With PBEsol + spin-orbit coupling, we obtain for Pd3Te4 (Fd-3m) an unscreened plasma energy ħω_pl of 3.5 eV, an RMS Fermi speed of 0.42 ×10⁶ m/s, a density of states at the Fermi level for both spins of 0.64 per eV per atom, an EPC constant λ of 0.47, an electron–phonon transport coupling constant λtr of 0.47 and a phonon energy at which the cumulative transport electron-phonon coupling reaches half its total of 10 meV.